Computed values

Compound; Symmetry; System; Theory; Remark; Magnetic moment per atom [μB per atom]
Li2Ni2TeO6; C2/m; -; PBEsol; not the ground state; 0.36
LaCr2Si2; I4/mmm; -1.6% uniaxial strain along [110]; r²SCAN; -; 0.00
CoNi2; Cmcm; -; LDA; -; 0.94
Fe3CoPt2; P2/m; -2.4% biaxial strain in the (010) plane; TM; -; 1.83